Computed values

r2SCAN+rVV10 run on Ce2At3Br3 (P-6) finished: magnetic moment = 0.00 μB per atom
r2SCAN shifted to the HSE06 gap run on tetragonal PdB2O4 (I-42d, no. 122) finished: refractive index at 589 nm (across c) = 2.00, refractive index at 589 nm (along c) = 1.94
r2SCAN meta-GGA run on rhombohedral CsPt(PO4)2 (R-3, no. 148) finished: formation energy = -1.80 eV per atom
r2SCAN+rVV10 run on RbPbVS4 (P21/m) finished: mean Bader basin volume (Rb) = 27.9 Å³, mean Bader basin volume (Pb) = 23.8 Å³, mean Bader basin volume (V) = 9.5 Å³, mean Bader basin volume (S) = 32.3 Å³
r2SCAN meta-GGA run on orthorhombic V3Rh3Ir2 (Immm, no. 71) finished: plasma frequency = 4.64 eV, rms Fermi velocity = 3.77 ×10⁵ m/s, resistivity times mean free path = 9.79 ×10⁻¹⁶ Ω m², lowest plasma frequency = 3.29 eV, highest plasma frequency = 5.22 eV, resistivity times mean free path along best axis = 7.87 ×10⁻¹⁶ Ω m²
r2SCAN + SOC run on LaCr2C2 (I4/mmm) finished: magnetic anisotropy constant = 0.78 MJ/m³, magnetic anisotropy energy = 0.16 meV per magnetic atom
r2SCAN meta-GGA run on rhombohedral MgZn2IrO6 (R3, no. 146) finished: distance to the next valence band of its spin = 0.12 eV
r2SCAN meta-GGA run on monoclinic CuZnP4O12 (C2/c, no. 15) finished: bulk over shear modulus = 1.90, longitudinal sound speed = 5.71 km/s, transverse sound speed = 3.18 km/s, mean sound speed = 3.54 km/s, Debye temperature = 464 K, minimum lattice thermal conductivity = 1.3 W/(m K)